Computed values

Formula; Functional; Remark; Result
a single Al adatom on bare GaN(10-10); r2SCAN+rVV10; -; "closest N separation at the diffusion saddle point (lowest-barrier hop) 1.90 Å; adatom height at the transition state of the easiest hop, relative to the clean surface's outermost atom 1.58 Å; Bader charge at the saddle point for the most favorable hop 1.06 e; adatom local spin magnetic moment, magnitude, by Hirshfeld analysis at the saddle of the minimum-barrier hop 0.40 Bohr magnetons"
individual Ir atom on an uncovered TiN(100) substrate; r2SCAN+rVV10; -; "closest N separation at the energetically most favourable adsorption site 1.96 Å; adatom height at the lowest-energy site, relative to the outermost atom of the clean surface 1.71 Å; Bader partial charge at the energetically preferred site -0.69 e; adatom local spin magnetic moment, magnitude, by Hirshfeld analysis at the energetically most favorable site 0.69 Bohr magnetons"
single Rh adatom on clean tetragonal W2N(001) (β-Mo2N structure); rev-vdW-DF2; the surface is metastable, as it has a lower form; "closest N separation at the diffusion saddle point (lowest-barrier hop) 1.98 Å; adatom height at the transition state of the easiest hop, relative to the clean surface's outermost atom 1.51 Å; Bader charge at the saddle point for the most favorable hop -0.30 e; adatom local spin magnetic moment, magnitude, by Hirshfeld analysis at the saddle of the minimum-barrier hop 0.00 Bohr magnetons"